First-principles data

## zincblende indium phosphide (space group F-43m)
HSEsol results
net magnetization: 0.00 μB/atom

## tetragonal Li2PbSiS4 (space group I-42m)
r²SCAN+rVV10 results
net magnetization: 0.00 μB/atom

## tetragonal ThOsCl (space group P4/nmm)
r²SCAN+rVV10 results
net magnetization: 0.00 μB/atom

## cubic ScCu2Al (space group Fm-3m)
r2SCAN results
net magnetization: 0.00 μB/atom

## TiTaRe (space group I4mm)
PBEsol results
net magnetization: 0.00 μB/atom

## orthorhombic Li4Mn2AgAs3 (space group Imm2)
HSE06 results
net magnetization: 0.00 μB/atom

## rhombohedral Cu4TiTe4 (space group R3m)
r2SCAN results
net magnetization: 0.00 μB/atom

## monoclinic NaNiTc2O6 (space group C2/m)
r²SCAN+U results
net magnetization: 0.00 μB/atom